Computed values

r2SCAN meta-GGA predicts that Na₂ZnGeO₄ (space group Pc, No. 7) has a compression modulus of 78 GPa.

r2SCAN meta-GGA predicts that the (001) facet of CuP₁₅ (space group P1̄, No. 2) has an ionization potential (IP) of 5.62 eV.

r2SCAN+rVV10 gives low-temperature germanium disulfide (space group Fdd2, No. 43) a modulus of rigidity (G) of 14 GPa and a Young's modulus (Y) of 36 GPa. Experimentally, GeS2 (amorphous) has a shear modulus of 6.06 GPa (glass, listed for glass transition range) and a Young's modulus of 20 GPa.

r2SCAN+rVV10 predicts that Sr3BeO4 (space group Pbcm) has a volume of 14.5 A^3/atom.